DFT results

crystal; symmetry; system; functional; remark; work function φ [eV]; experiment
NTi; -; (001) slab, 4.3-Å-thick slab; PBE+rVV10L; -; 2.74; NTi (Fm-3m): work function = 4.7 eV
orthorhombic Al₂CNTi₂; #44; (010) slab, 6.2-Å-thick slab; DFT-PBEsol; -; 3.85; -
tetragonal CaN₂; #139; (100) slab, 8.9-Å-thick slab; PBE+D4; -; 2.51; -
Ag2In3; P-3m1; (10-10) surface, 12.2 Å film; DFT-PBEsol; -; 4.23; -
monoclinic AsCl₂PSn₂; #6; two-dimensional crystal, 3 monolayers; r²SCAN+D3(BJ); doubtful; 4.08; -
orthorhombic CN₂Zr₃; #71; (010) slab, 9.3-Å-thick slab; DFT-PBE; -; 2.52; -
monoclinic NbO₂S₂Ta; #8; two-dimensional crystal, 2 monolayers; DFT-PBE; -; 6.10; -
Mo; -; (001) slab, 7.8-Å-thick slab; DFT (r2SCAN); -; 3.90; work function = 4.4 eV (single crystal, (001) face)
tetragonal NbW₂; #139; (001) slab, 9.7-Å-thick slab; DFT-PBEsol; -; 4.16; -
tetragonal BiGa; #129; (100) slab, 11.7-Å-thick slab; BLYP; -; 3.94; -
rhombohedral ordered Sc₀.₅In₀.₅N; #166; (10-10) slab, 5.6-Å-thick slab; DFT-PBEsol; -; 4.62; -
ZrMoIr2Si2; Pmc21; (010) surface, 14.5 Å film; r²SCAN+rVV10; -; 3.95; -
CaBe2Ge2-type Ni₂P₂Th; -; (100) slab, 10.2-Å-thick slab; optB86b-vdW; -; 4.18; -
CuAu-type BiNa; -; (101) slab, 8.5-Å-thick slab; r²SCAN+rVV10; -; 3.69; -
AuCuSb₂; -; (10-10)-oriented slab, approximately 11 Å thick; PBE+D3; -; 4.34; -
oP10-B₄Cr; -; (010) slab, 8.2-Å-thick slab; DFT-PBEsol; -; 5.95; -
hexagonal C₂HfSi; #186; (10-10) slab, 14.6-Å-thick slab; DFT-PBE; -; 4.29; -
tetragonal C₂HfTa; #123; (110) slab, 4.5-Å-thick slab; DFT-PBE; -; 2.98; -
ZrTiSi2; Pmn21; (010) surface, 13.5 Å film; DFT-PBEsol; -; 2.16; -
orthorhombic ordered NbS₁.₅Te₀.₅; #31; two-dimensional crystal, 4 monolayers; DFT (r2SCAN); doubtful; 5.89; -
L10-ordered GaMn; -; (101) slab, 8.7-Å-thick slab; DFT-PBEsol; -; 4.49; -
Ti2SO; Imm2; (010) surface, 6.1 Å film; DFT-PBE; -; 2.91; -
PdNiGeSi; P21; (001) surface, 5.6 Å film; DFT-PBEsol; -; 4.73; -
cubic PdRu₃; #221; (111) slab, 8.7-Å-thick slab; DFT-PBE; -; 5.03; -